* Ba4TeSe3 [Im-3m]: WC (remark: doubtful: it includes the strain energy of another functional's geometry) energy relative to the composition-weighted average of BaTe and BaSe in their Pm3̄m forms 27.23 meV atom⁻¹